First-principles data

Calculations on the TiAl(101)–CaF2(110) interface with r²SCAN+rVV10 yield a spacing of 2.16 Å.
With r²SCAN+rVV10, we obtain for a VB(010)/GeF2(011) junction (remark: this method failed a lab check: work of separation) a work of separation of 2.27 J/m².
Calculations on Ba5Ta4O15(0001) with a LuMg(111) overlayer with r²SCAN+rVV10 with HSE06 band edges (remark: this method failed a lab check: a barrier's change between two metals on one substrate) yield an electron barrier of 0.52 eV and a hole barrier of 3.83 eV.
Calculations on monolayer SnS2 on WSi2(110) with r²SCAN+rVV10 with HSE06 band edges (remark: the sheet didn't stay whole; this method failed a lab check: a barrier's change between two contacts, against spectra) yield an electron barrier of 0.413 eV and a hole barrier of 2.051 eV.